Calculations on SrAgTaS4 (001) in P21/m (7.7 Å thick film) with r2SCAN+D3(BJ)-ATM+SOC yield a computed band gap Eg of 2.32 eV.